Computed values

## stillwellite-type barium borophosphate
r2SCAN results
square root of the per-axis mean-square displacement (MSD) of Ba at 298 K: 0.085 Å
square root of the per-axis mean-square displacement (MSD) of B at 298 K: 0.077 Å
square root of the per-axis mean-square displacement (MSD) of P at 298 K: 0.074 Å
square root of the per-axis mean-square displacement (MSD) of O at 298 K: 0.099 Å

## Ni3PtSi4 (P21/m, monoclinic)
r2SCAN results
square root of the per-axis mean-square displacement (MSD) of Ni at 298 K: 0.069 Å
square root of the per-axis mean-square displacement (MSD) of Pt at 298 K: 0.062 Å
square root of the per-axis mean-square displacement (MSD) of Si at 298 K: 0.071 Å